Simulation summary

TlTaCl6 in R-3, rhombohedral, start: HSE06
functional: G0W0 from HSE06 (with r2SCAN's spin-orbit coupling added)
lowest direct QP gap from one-shot GW on HSE06 with spin-orbit interaction included: 5.08 eV
E_g^dir − E_g (HSE06+G0W0, with SOC): 0.16 eV